crystal  symmetry  method  formation energy per atom [eV per atom]
LiO3Re  #161  r2SCAN  -1.87
Na4O4Sn  #2  PBE  -1.50
Ti5Zn4B10  P3m1  PBE  -0.72
Cd3Cl10P12Si13  #147  r2SCAN+rVV10  -0.62